Formula & Symmetry & Case & Theory & Result \\
\hline
NbW$_{3}$S$_{4}$Se$_{4}$ & Imm2, No. 44 & +2% uniaxial deformation along [001] & r2SCAN+D3(BJ) & longest Nb–X distance (X = first-shell neighbor) 2.566 Å; average lateral strain -0.340 % \\
Nb$_{5}$Ni & Cmmm, No. 65 & -2% uniaxial deformation along [001] & r2SCAN meta-GGA & longest Nb–X distance (X = first-shell neighbor) 3.288 Å; average lateral strain 0.707 % \\
Ga$_{4}$TaNb$_{3}$O$_{16}$ & C2, No. 5 & -2.4% uniaxial deformation along [001] & HSE06 hybrid DFT & longest Nb–X distance (X = first-shell neighbor) 2.153 Å; average lateral strain 0.585 % \\
Nb$_{4}$Co$_{3}$Ni$_{3}$Cu$_{2}$ & Pm, No. 6 & biaxial ε$_{∥}$ = +0.8%, (001) plane & r2SCAN meta-GGA & longest Nb–X distance (X = first-shell neighbor) 2.995 Å; ε$_{zz}$ (z normal to the (001) plane) -0.616 % \\